Simulation summary

DFT (PBEsol) gives IrCo₄ [C2/m] (-1.6% uniaxial strain along [100]) a maximum distance from Co to its first-shell neighbors of 2.597 Å and an avg. transverse strain εT of 0.349 %.